Calculated properties

Task: estimate the r²SCAN on HSE06 geometries result for an Y–Ti defect pair (Y$_{Al}$–Ti$_{Al}$) in wurtzite aluminum nitride (P6$_{3}$mc, #186) (0 charge state, S = 1/2, symmetry close to Cs).
Answer: net spin on all the Al atoms 0.06 electrons, net spin on all the N atoms 0.12 electrons, net spin on all the Ti atoms 0.79 electrons and net spin on all the Y atoms 0.04 electrons